Formula	Symmetry	Case	Functional	Remark	Result
indium gallium oxide (amorphous, 3 In per 1 Ga)	-	In atom (bonded to 6 O; 3.50 Å from the defect) at an O vacancy (charge 0; the missing O was bonded to 4 In; nearest metals In at 1.8 Å, In at 2.0 Å, In at 2.4 Å, In at 2.6 Å and In at 3.3 Å)	r2SCAN meta-GGA	such values missed their lab check, which had only other elements; a learned potential made the glass; it may ionize in a larger cell	C_Q (e²qQ/h) of ¹¹⁵In -147 MHz; EFG tensor asymmetry 0.89
non-crystalline In2O3	-	O atom (bonded to 4 In; 3.02 Å from the defect) at an O vacancy (charge 0; the missing O was bonded to 3 In; nearest metals In at 1.8 Å, In at 2.0 Å, In at 2.6 Å, In at 3.5 Å and In at 3.8 Å)	HSE06 on r²SCAN geometries	such values missed their lab check; a learned potential made the glass; the structure isn't a minimum in HSE06	oxygen-17 quadrupolar coupling C_Q 1.61 MHz
clean iridium (111) surface	-	ordered monolayer of C6H6O (R-OH → RO* + ½ H2, R = phenyl), 5.24 × 10¹⁴ molecules/cm², 2 per cell	rev-vdW-DF2	this kind of calculation missed its lab check; such tilts were far too large	average inclination of the tails to the substrate normal 40.5 deg
WC	P-6m2, #187	O interstitial migration, fastest diffusion direction, nearly isotropic, p(H2O) = p(H2) = 1 bar, assuming a dilute solution and no compound formation	r²SCAN + harmonic transition-state theory	not checked against measurements; a lower path may have been missed	base-10 logarithm of the permeability in atoms per meter per second at 100 °C -77.0; base-10 logarithm of the permeability in atoms per meter per second at 400 °C -33.4; base-10 logarithm of the permeability in atoms per meter per second at 800 °C -13.1
clean Ge(001)-2×1	-	neutral Se atom on Ge's site, 1.28 nm² cell	r²SCAN+rVV10	this method missed its lab check; may include the trapping of the dopant's carrier	segregation energy from layer 9 to the surface layer, negative if favorable -2.94 eV; segregation energy from the ninth to the second atomic layer, negative if favourable -1.41 eV; energy change on moving the atom from the ninth to the third layer, between dimer rows -0.44 eV; segregation energy to the 3rd atomic layer from the 9th, under a dimer row (negative = energetically favored) -1.04 eV; E_seg, 9th → 4th layer, between dimer rows (negative if favorable) -0.39 eV; segregation energy from the ninth to the sixth atomic layer, negative if favourable -0.20 eV
the reaction CH3CH2OH* → CH3CH2O* + H* on Ru(0001) precovered with 9.8 O per nm²	-	1.02 nm² cell	harmonic transition-state theory on optB88-vdW//rev-vdW-DF2	the same calculation in rev-vdW-DF2 missed its lab check on clean surfaces' barriers	log10(k_1/s⁻¹), forward step, T = 200 °C 1.7; log10(k_1/s⁻¹), forward step, T = 300 °C 3.7; log10(k_1/s⁻¹), forward step, T = 400 °C 5.2; base-10 logarithm of the per-site reverse rate constant in s⁻¹ at 300 °C and unit coverages 7.0
reaction Cu(dmap)2* + H* → Cu(dmap)* + Hdmap* on Al-terminated θ-CuAl2(001) precovered with 16.4 H per nm²	-	1.83 nm² cell, Hdmap: 1-dimethylamino-2-propanol, dmap: 1-dimethylamino-2-propoxide	harmonic transition-state theory on optB88-vdW//rev-vdW-DF2	the same calculation in rev-vdW-DF2 missed its lab check on clean surfaces' barriers; the surface itself rearranges; a bond is so stretched that an adsorbate may be little more than its pieces; the layer rearranges into a higher form than its reference, and a lower one may exist; an adsorbed state may be short-lived; it may split as it lands; the barrier may be far too high, as the path may not begin at the reactant's lowest pose; may include a further rebuilding of the surface; may be too fast, as any rise to the separated fragments isn't counted	log10 of the forward rate constant in s⁻¹ at 200 °C, per site at unit coverages -24.3; log10 of the forward rate constant in s⁻¹ at 300 °C, per site at unit coverages -17.8; log10 of the forward rate constant in s⁻¹ at 400 °C, per site at unit coverages -13.2
hydrogen interstitial near the heterointerface of an amorphous La2O3 film on amorphous SiO2	-	a-La2O3 side, 1.6 Å from interface 1, nearest neighbors 1 La and 1 O (q = +1), 3 La (q = -1)	r2SCAN meta-GGA	one site in one model; the H stays a proton, with its electrons on the stack's own atoms; not converged with the cell's size; its depth differs with its charge; the same calculation in HSE06 missed its lab check	disproportionation energy U_eff for 2 D^q → D^(q+1) + D^(q−1), q = 0 -2.88 eV